DFT results

According to transition-state theory on HSE06-D3(BJ)//r2SCAN+rVV10 with a ωB97M-V cluster correction, the reaction Si2H6(g) → Si2H5* + H* (dissociative adsorption) at the two atoms of one dimer (bare Si and bare Si) on otherwise Br-covered Si(001) with a (2×1) reconstruction (2.36 nm² supercell) (remark: r2SCAN+rVV10 missed its lab check on barriers) has a log10 k_ads→TS (k in s⁻¹) at 800 °C of 11.1 and a log10 k_ads→TS (k in s⁻¹) at 1000 °C of 11.3.

According to transition-state theory on ωB97M-V//r2SCAN+rVV10, the reaction O-Mo(NMe2)3* → O-Mo(NMe2)(NMeCH2)* + HNMe2 (hydrogen transfer between ligands; following O-H* + Mo(NMe2)4 → O-Mo(NMe2)3* + HNMe2; the grafted Mo is bonded to one O of the surface) on α-cristobalite SiO2(101) with 4.9 single silanols per nm² (1.63 nm² cell) (remark: not checked against measurements; a spin crossing wasn't calculated) has a log10 k (k in s⁻¹) at 100 °C of -6.3, a log10 k (k in s⁻¹) at 200 °C of -2.4, a log10 k (k in s⁻¹) at 300 °C of 0.2 and a log10 k (k in s⁻¹) at 400 °C of 2.0.